According to r2SCAN+U, Sr3Ti2VO9 (strontium titanium vanadium oxide) (C2/m, no. 12) has an average partial charge on strontium by Bader partitioning of 1.63 e, an average partial charge on titanium by Bader partitioning of 2.37 e, an average partial charge on vanadium by Bader partitioning of 2.23 e and an average partial charge on oxygen by Bader partitioning of -1.32 e.